Simulation summary

Crystal	Symmetry	System	Theory	Remark	Result
YNi2Zn	P63/mmc	-	SevenNet-0 (machine-learned potential)	-	lowest optical phonon at the zone centre (negative if imaginary) 74.40 cm⁻¹
tetragonal ordered Hf$_{0.5}$Zr$_{0.5}$O$_2$	P$\bar{4}$m2	at 10 GPa	vdW-DF3-opt2	-	volume 11 Å³ per atom
orthorhombic ZnRhSr$_2$	Amm2	-	HISS+SOC	-	computed band gap 0.0 eV
Cs2TlIrCl6	Fm-3m	-	DFT-HSE06	-	volume 32 Å³ per atom
monoclinic Zn$_2$Be$_2$Se$_3$S	Cm	-	DFT-PBEsol	-	static dielectric constant 9
orthorhombic Cu$_2$Ag	Immm	-	DFT-PBEsol	-	resistivity at 300 K 2 μΩ cm
rhombohedral HfAg$_2$I$_6$	R$\bar{3}$	on the lattice of Na2HfI6	DFT-r2SCAN	-	computed band gap 1.7 eV
ZrV3C2N2	Pmmm	-	DFT-PBEsol	-	bulk modulus 301 GPa
monoclinic C$_2$SbO$_3$	C2/m	-	MACE-MPA-0+D3(BJ) (machine-learned potential)	doubtful: it relaxed to a cell whose proportions differ from the given one's by over 8%	volume 15 Å³ per atom
tetragonal ZnMgTi$_2$Sc$_4$N$_2$	I4/mmm	-	DFT-PBEsol	-	formation energy -0.9 eV per atom
rhombohedral InGeTe	R$\bar{3}$m	-	rVV10	-	shear modulus (Hill average) 15.68 GPa; Young's modulus (Hill average) 39.75 GPa; elastic constant C11 59.88 GPa; elastic constant C12 17.77 GPa; elastic constant C13 14.54 GPa; elastic constant C33 45.95 GPa
monoclinic Bi$_3$K$_3$TeS$_2$Se$_3$	Cm	-	DFT-HSE06	-	computed band gap 1.7 eV
CuGaO2	I-42d	-	DFT-PBEsol	-	lowest optical phonon at the zone centre (negative if imaginary) -75.39 cm⁻¹
CsIrS2	R-3m	-	CAM-B3LYP	-	computed band gap 5.2 eV
monoclinic VMg$_5$O$_6$	C2/m	-	DFT-r2SCAN	-	lattice constant a 5.176 Å; lattice constant b 8.968 Å; lattice constant c 5.174 Å; density 3.937 g/cm³; mean distance to the nearest neighbour 2.091 Å; β of the conventional cell 109.5 °
L12 Pt3Ge	Pm-3m	-	PET-OMat-S (machine-learned potential)	without LO-TO splitting	highest zone-center phonon frequency 172 cm⁻¹